Computed values

CaAcTl2 in Fm-3m | r2SCAN | magnetic moment per atom: 0.00 μB/atom
W15Mo16Mn in F-43m | r2SCAN (remark: the magnetic order is undecided) | magnetic moment per atom: 0.09 μB/atom
BaCu2O2 in I4_1/amd | r²SCANh | magnetic moment per atom: 0.00 μB/atom
Li6HfZr2N6 in P-31m | r2SCAN | magnetic moment per atom: 0.00 μB/atom
La4Rh3Si in Pmm2 | r2SCAN | magnetic moment per atom: 0.00 μB/atom
La3In5O12 in Ia-3d | r2SCAN | magnetic moment per atom: 0.00 μB/atom
YNi2Ga5 in Immm | r2SCAN | magnetic moment per atom: 0.00 μB/atom
Sm2Mn2Fe15 in R-3m | r2SCAN (remark: 4f moments left out) | magnetic moment per atom: 2.36 μB/atom
Ag2MgGeO4 in I-4 | r²SCAN+rVV10 | magnetic moment per atom: 0.00 μB/atom
BiSiTe3 in R-3 | r²SCAN+rVV10 | magnetic moment per atom: 0.00 μB/atom
V4Pd5 in I4/mmm | r2SCAN | magnetic moment per atom: 0.00 μB/atom
PdAg2Sn4 in C2/m | r²SCAN+rVV10 | magnetic moment per atom: 0.00 μB/atom
Y4AlN3 in P6_3/mmc | r²SCAN+rVV10 | magnetic moment per atom: 0.00 μB/atom
Sn(SCN)F in Pnma | rev-vdW-DF2 | magnetic moment per atom: 0.00 μB/atom
Pb5ZrTi4O15 in Cmm2 | r2SCAN | magnetic moment per atom: 0.00 μB/atom
Dy2Se3 in Pnma | HSE06+D3 (remark: 4f moments left out) | magnetic moment per atom: 0.00 μB/atom
CdZnSi2P4 in I-4 | r²SCANh | magnetic moment per atom: 0.00 μB/atom
Sc3Fe4Ge4 in Immm | r2SCAN | magnetic moment per atom: 0.00 μB/atom
Li2GeN2 in I-42d | r2SCAN | magnetic moment per atom: 0.00 μB/atom
Y17Bi6ScO36 in P1 | r²SCANh | magnetic moment per atom: 0.00 μB/atom
BaLa2ZnS5 in I4/mcm | HSE06 | magnetic moment per atom: 0.00 μB/atom
TbSb3Te6 in P2_1/m | r²SCAN+rVV10 (remark: 4f moments left out) | magnetic moment per atom: 0.00 μB/atom
LiSmW2O8 in P-1 | r2SCAN (remark: 4f moments left out) | magnetic moment per atom: 0.00 μB/atom
ZnGe2O5 in Cmcm | HSE06 | magnetic moment per atom: 0.00 μB/atom
ReMnIr6 in P-6m2 | r2SCAN | magnetic moment per atom: 0.00 μB/atom
Ag16Ga7B8AsS32 in I-4 | r²SCANh | magnetic moment per atom: 0.00 μB/atom
ordered InAs0.5P0.5 in P-4m2 | r²SCAN+rVV10 | magnetic moment per atom: 0.00 μB/atom
kutnahorite (CaMn(CO3)2) | r2SCAN | magnetic moment per atom: 0.00 μB/atom
Ca2Ga2O2Se3 in Pnma | r2SCAN | magnetic moment per atom: 0.00 μB/atom
Na3TlAg2O6 in C2/m | r²SCAN+rVV10 | magnetic moment per atom: 0.00 μB/atom
TiSn3Ge8Te12 in Cm | r²SCAN+rVV10 | magnetic moment per atom: 0.00 μB/atom
RaSr3Ti4O12 in Im-3m | r²SCAN+rVV10 | magnetic moment per atom: 0.00 μB/atom